Calculations on a two-dimensional structure of hexagonal titanium ditelluride (P6$_3$mc) (layer number N = 1) with HSE06+D3(BJ) yield a density of states within about 0.2 eV of the Fermi level of 0.314 states/eV per atom. With HISS, we obtain for the (11-20) surface plane of rhombohedral intermetallic MgCo$_4$Ga$_3$ (R-3m) (d$_{slab}$ = 10.1 Å) a density of states within about 0.2 eV of the Fermi level of 0.262 states/eV per atom. With GGA-PBEsol, we obtain for a (110)-oriented slab of intermetallic Ba$_2$Pt$_3$ (thickness of about 7 Å, with substitution of the outermost Pt by Ni) a density of states within about 0.2 eV of the Fermi level of 0.577 states/eV per atom. With HSE12, we obtain for the (100) surface plane of orthorhombic intermetallic AuAg$_4$In (Cmmm) (d$_{slab}$ = 8.2 Å) (remark: doubtful) a density of states within about 0.2 eV of the Fermi level of 0.249 states/eV per atom.